Computed values

Crystal  Space group  System  Method  Remark  Result
hexagonal Al2As3B3GaN3  No. 189  -  PBEsol+D3(BJ)  -  heat of formation -0.03 eV/atom
Ge2Si  C2/m  Al substituting for Si, 12.5% Al  GFN1-xTB (tight binding)  -  calculated gap between the highest occupied and lowest unoccupied levels 0.000 eV
cubic Re2TaTi  No. 225  -  r2SCAN meta-GGA  -  N(E) within ~0.2 eV of EF 0.507 states/eV per atom; average vF 6.553 10⁵ m/s
IrBr3  C2/m  sheet, 2 layers  r2SCAN+D3(BJ)  -  electron affinity (EA) 4.00 eV
cubic Cl6Cs2Sn  No. 225  (111) surface plane, 5.8 Å thick layer  DFT (PBEsol)  -  electron affinity (EA) 4.20 eV
cubic As4Si3  No. 215  -  revPBE+D3(BJ)  -  calculated band gap 0.26 eV
β-N4Si3  No. 176  Ga_Si defect, 1 of 12 replaced  DFT (PBEsol)  -  a-axis lattice constant 7.682 angstrom; c-axis lattice parameter 2.929 angstrom; ⟨dNN⟩ (dopant site, 4-fold coordination) 1.871 angstrom; relative change in volume per atom 2.193 %
orthorhombic Al3AsInP2Sb  No. 25  -  DFT (PBE)  -  speed of sound (longitudinal, polycrystalline) 5.420 km s⁻¹; isotropic aggregate VS 3.071 km s⁻¹; elastic-constant Debye temperature TD 347.6 K
η2-AlCu  -  v_Al[0] defect (next to 3 Al and 8 Cu), supercell size: 30 atoms, chemical potential limit: Cu-rich  PET-MAD-S 1.6 (machine-learned potential)  -  E_form 1.42 eV
β-TaNO  P21/c  (001) surface, 7.6 Å film  vdW-DF-cx  doubtful: it includes the strain energy of another functional's geometry  E_surf 2.04 J/m^2
tetragonal C5Si4Sn  No. 82  C_Si[0] defect, pure-element reservoirs, 40-atom supercell  r2SCAN meta-GGA  -  E_form 4.14 eV
YCu4Al8  Immm  neutral Cu vacancy, 26-atom cell  DFT (PBE)  -  N(E) within ~0.4 eV of EF 0.278 states/eV per atom